According to PBEsol, CaLaNO [R3m] has an atomic volume of 16.2 A^3/atom.
At the PET-MAD-S 1.6 (machine-learned potential) level, BeZn2S2Se [P3m1] shows a VRH shear modulus G of 38.42 GPa, an E_VRH of 98.38 GPa, a C11 of 127.5 GPa, a C12 of 48.34 GPa, a C13 of 40.89 GPa and a C33 of 158.3 GPa.
At the HSE06 level, HgGa4P4S [R3m] shows an atomic volume of 21.3 A^3/atom.
At the HSE06 level, MgCd2ZnS2O2 [Pm] shows an atomic volume of 18.1 A^3/atom.
According to r2SCAN, AgGa3As2Te2 [P-4m2] has a calculated band-gap energy of 0.24 eV.
According to LDA, GaB2 [P6/mmm] (on the lattice of AlB2) (remark: without LO-TO splitting) has a highest phonon wavenumber at q = 0 (without LO–TO splitting) of 976 cm⁻¹.
According to PBEsol, Y3Ga [P4/mmm] has an enthalpy of formation of -0.31 eV/atom.
At the SevenNet-0 (machine-learned potential) level, HfPd6Zn [P4/mmm] (under biaxial strain of +1.5% in the (001) plane, other dimensions fixed) shows a frequency of the lowest Γ-point optical mode (negative values denote imaginary frequencies) of 72.48 cm⁻¹.